Simulation summary

rev-vdW-DF2 gives CoCl$_{2}$* + H* → CoCl* + HCl* at the Si-terminated (111) facet of CoSi$_{2}$ with 10.8 H per nm² already preadsorbed (A = 1.12 nm²) (remark: the layer rearranges into a higher form than its reference, and a lower one may exist; the barrier may be too low, as DFT didn't follow the whole path) a TS Co···Cl distance (bond cleavage) of 2.75 Å, a Cl-H bond length in the transition state (forming bond) of 1.41 Å, an abs(ν$_{imag}$) at the TS, rigid slab of 50 1/cm, a q$_{Bader}$(ads) at the TS of -0.82 e and a ΔZPE‡ (forward) of -0.06 eV.